## FeVO<sub>4</sub> (iron vanadate) in No. 74, O-site As (As<sub>O</sub>) (next to 1 V), site fraction 1/16
SCAN+rVV10 results
remark: doubtful: the moment doesn't fit the electron count, so bands are partly filled on this k-mesh
total spin moment per cell: 4.357 Bohr magnetons
highest spin moment of any atom: 3.969 Bohr magnetons

## YPd<sub>5</sub>Si in No. 123, Pd-site Cu (Cu<sub>Pd</sub>) (12-fold site), site fraction 1/20
rMS-RPBEl results
remark: doubtful: it includes the strain energy of another functional's geometry
substitution energy E<sub>sub</sub>: 1.05 eV

## Sn3Ge3Se4Te2 in Cm
PET-OMat-S (machine-learned potential) results
enthalpy of formation: -0.28 eV/atom

## RuCu<sub>3</sub>Zn<sub>4</sub> in No. 123, Zn-site Ag (Ag<sub>Zn</sub>), site fraction 1/16
PET-OMat-S (machine-learned potential) results
substitution energy E<sub>sub</sub>: 0.68 eV

## VMn<sub>2</sub>Ga in No. 225
LDA results
remark: doubtful: it includes the strain energy of another functional's geometry
enthalpy of formation: -0.07 eV/atom

## FeCo<sub>2</sub>Al<sub>8</sub>(001) slab in No. 71, 10.6 Å thick
GGA-PBEsol results
remark: not the ground state
surface energy per unit area: 1.89 J m-2

## WCr in No. 221, W-site vanadium, 12.5% V doping
GGA-PBEsol results
D(E) averaged from about 0.4 eV below to about 0.4 eV above E<sub>F</sub>: 0.570 states/eV per atom

## ScCo<sub>2</sub>ZnGe<sub>2</sub> in No. 164, Zn-site Mg (Mg<sub>Zn</sub>), site fraction 1/6
r2SCAN+rVV10 results
D(E) averaged from about 0.4 eV below to about 0.4 eV above E<sub>F</sub>: 0.610 states/eV per atom